Simulation summary

formula & system & method & remark & percentage contribution of germanium to the conduction band minimum (CBM) [%] & minority-spin CBM minus majority-spin CBM [eV] \\
\hline
cubic BN (F-43m) with Ge on 1.56% of the N sites (1.3×10²¹ cm⁻³) & periodic array of neutral dopants, at the undoped r2SCAN lattice, site symmetry 3m, no spin-orbit coupling & TASK on r2SCAN geometries & not checked against measurements; another form is close in energy, and other methods may prefer it & 2.1 & 0.023 \\
InAlP2 (P-4m2) with Ge on 3.12% of the In sites (3.4×10²⁰ cm⁻³) & ordered alloy, periodic array of neutral dopants, at the undoped r2SCAN lattice, no spin-orbit coupling & LAK on r2SCAN geometries & not checked against measurements & 3.8 & 0.021 \\